Formula  Symmetry  System  Theory  Strain normal to the (001) plane [%]
CrNNb  P4/nmm  (001) in-plane biaxial strain of -1%  PBE  0.568
gamma-titanium monohydride  P42/mmc  (001) in-plane biaxial strain of +2.4%  r2SCAN  -2.213